| Crystal | System | Functional | Remark | E_a relative to separately adsorbed reactants [eV] |
|---|---|---|---|---|
| reaction Ru(Me-amd)2(CO)2* + H* → Ru(Me-amd)(CO)2* + HMe-amd* on Ru(0001) | HMe-amd: N,N'-dimethylacetamidine, Me-amd: N,N'-dimethylacetamidinate | RPBE//rev-vdW-DF2 | the saddle is only one stage's, and another may be higher; the barrier may be far too high, as the path may not begin at the reactant's lowest pose; DFT didn't follow the whole path | 1.24 |
| reaction Rh(EtCp)* + H* → Rh* + EtCpH* on Rh(100) | EtCpH: 1-ethylcyclopentadiene | r2SCAN+rVV10//rev-vdW-DF2 | the same calculation in rev-vdW-DF2 missed its lab check; the path may rise further; only an estimate, as no saddle converged | 1.96 |
| reaction of adsorbed Ir(CH₂CHCH₂)(CO)₃ with adsorbed O to give adsorbed Ir(CO)₃ and adsorbed CH₂CH(CH₂)O on Ir(111) pre-covered with 7.4 O atoms per nm² | lateral cell area: 1.61 nm² | rev-vdW-DF2 | this method missed its lab check on clean surfaces' barriers; a ligand is bound by another atom than usual; an adsorbed state may be short-lived; the barrier may be far too high, as the path may not begin at the reactant's lowest pose; a lower path, on which other bonds change too, may exist; the barrier may be too low, as DFT didn't follow the whole path; a lower path may have been missed | 2.93 |